crystal & space group & system & method & remark & ZPE-uncorrected E_bind(P_i–vacancy) with attraction taken as positive [eV] & vacancy trap binding energy for the phosphorus interstitial (attraction positive, r2SCAN ZPVE included) [eV] \\
\hline
Ta₂N & P3̄1m & phosphorus trapped by the nitrogen vacancy, lowest-energy N site, P coordinated to 6 Ta & PBEsol on rescaled r2SCAN geometries & not checked against measurements; the lowest interstitial has a host atom off its site, which may take a high barrier to reach; in the undisturbed crystal it would dissolve less, bind to vacancies more strongly and perhaps move faster & 2.22 & 2.22 \\